Simulation summary

According to DFT (LDA), TaPd<sub>2</sub> in I4/mmm, tetragonal has a lowest q = 0 optical phonon frequency ν<sub>opt</sub> (minus sign if imaginary) of 129.7 cm^-1.
According to DFT-r2SCAN, 33R-SiC in R3m has a lowest q = 0 optical phonon frequency ν<sub>opt</sub> (minus sign if imaginary) of 85.96 cm^-1, a one-third of the trace of the high-frequency dielectric tensor of 6.609, a static refractive index n(0) averaged over directions of 2.571 and a refractive index difference n<sub>e</sub> − n<sub>o</sub> of 0.041. In experiments on SiC (3C, F-43m), the electronic permittivity is 6.52 (index squared extrapolated to zero photon energy, refractive index extrapolation). In experiments on SiC (hexagonal (synthetic moissanite), P63mc), the size of the birefringence is 0.043 (single crystal, at 589 nm). In experiments on SiC (phase not stated), the refractive index is 2.654.